Computed values

PBEsol predicts that monoclinic CsFeI₂Br (space group C2/m, No. 12) has an energy of formation of -0.96 eV per atom. LDA predicts that the (001) surface of MnFe4 (space group Fmmm) (9.9 Å film) has a work function of 4.96 eV. BEEF-vdW gives the (010) surface of Sc2NiAs (space group Amm2) (5.5 Å film) (remark: doubtful: it includes the strain energy of another functional's geometry) a surface energy of 1.61 J/m². GAM predicts that As substituting for Ge in alpha-ThSi2-type LaGe2 (space group I41/amd) (1 in 20) has a density of states within about 0.4 eV of the Fermi level of 0.663 states/eV per atom. r2SCAN+rVV10 gives neutral interstitial O (Oᵢ) in trigonal Mo₂STe₃ (space group P3m1, No. 156) (36-atom cell) a computed gap between filled and empty levels of 0.000 eV. r2SCAN gives neutral antisite Cd on the Cr sublattice (Cd_Cr) in rhombohedral CdCrF₆ (space group R3̄, No. 148) (32-atom cell) (remark: doubtful) a computed widest gap near the Fermi level of 1.111 eV. HSE06 gives substitutional Sn on the Ga site (Sn_Ga) (site 1 of 2) in tetragonal Mg₃Ga₂Si₃N₈ (space group P4̄, No. 81) (1 in 4) (remark: doubtful: it includes the strain energy of another functional's geometry) a substitution energy of 3.69 eV. vdW-DF2 gives neutral antisite W on the Al sublattice (W_Al) in hexagonal Nb₂WAlC₂ (space group P6₃mc, No. 186) (48-atom cell) a density of states within about 0.4 eV of the Fermi level of 0.419 states/eV per atom. TM predicts that a (100)-oriented surface of monoclinic Hg₅S₃Se₂ (space group C2, No. 5) (18.9 Å film) has a computed smallest direct gap of 0.484 eV. PET-OMat-S (machine-learned potential) predicts that orthorhombic Mn₂FeSn (space group Cmcm, No. 63) has a volume of 14.6 Å³ per atom. PET-OMat-S (machine-learned potential) predicts that CdZn4S2Se3 (space group R3m) has a bulk modulus of 57 GPa. HSE06 gives substitutional Ca on the Na site (Ca_Na) in tetragonal Na₄BeAlSi₄O₁₂Cl (space group I4̄, No. 82) (1 in 8) a computed widest gap near the Fermi level of 6.092 eV and a computed gap between filled and empty levels of 0.000 eV.